DFT results

Ba2 O4 Si1 (space group Fddd) by GGA-PBEsol → lowest optical phonon frequency at Γ (imaginary shown as negative) 35.40 cm⁻¹
Co2 Fe2 Ni1 Pt1 (space group P4/mmm) by HSEsol → lowest optical phonon frequency at Γ (imaginary shown as negative) 111.8 cm⁻¹
CaAgSb (space group P63mc) by r²SCAN → electron effective mass m* 0.35 m_0
ordered In<sub>0.6</sub>Al<sub>0.4</sub>P<sub>0.4</sub>As<sub>0.6</sub> (space group Imm2) by r²SCAN → lowest optical phonon frequency at Γ (imaginary shown as negative) 48.23 cm⁻¹
Bi1 Ir1 P1 (space group P2<sub>1</sub>/c) by r²SCAN (remark: doubtful: the gap is so narrow that the bands may be inverted) → harmonic mean of the directional hole effective masses 0.379 m_0
As7 Ca5 P1 (space group Cm) by PET-OMAD-S+D3(BJ) (machine-learned potential) → heat of formation -0.87 eV atom⁻¹
CaTiAu2Ge (space group I-4m2) by HISS → calculated energy gap 0.00 eV
Be2 Hg1 S1 Se2 (space group P3m1) by PET-MAD-S 1.6 (machine-learned potential) (remark: without LO-TO splitting) → ω<sub>max</sub>(Γ) 608 cm⁻¹